HfZrSnS6 in R3 by r2SCAN+SOC => calculated band gap Eg 0.78 eV
Ti2ReB2 in #127 by DFT-HSE06 => calculated band gap Eg 0.00 eV